With PBEsol+DMFT, we obtain for cubic CdIrNiPb in F-43m a maximum long-time d-shell magnetic moment in the paramagnetic phase of 0.146 μB, a largest instantaneous d-electron local moment of 0.931 μB and a mass enhancement m*/m of 1.258.
Calculations on tetragonal CoCuPt2 in P4/mmm with PBEsol+DMFT yield a maximum long-time d-shell magnetic moment in the paramagnetic phase of 1.485 μB, a largest instantaneous d-electron local moment of 1.861 μB and a mass enhancement m*/m of 2.725.
Calculations on WNi3 in I4/mmm (at 5 GPa) with PBEsol+DMFT yield a maximum long-time d-shell magnetic moment in the paramagnetic phase of 0.052 μB, a largest instantaneous d-electron local moment of 1.048 μB and a mass enhancement m*/m of 1.164.
Calculations on LiMn3S4F2 in P-3m1 with PBEsol+DMFT yield a maximum long-time d-shell magnetic moment in the paramagnetic phase of 4.640 μB and a largest instantaneous d-electron local moment of 4.678 μB.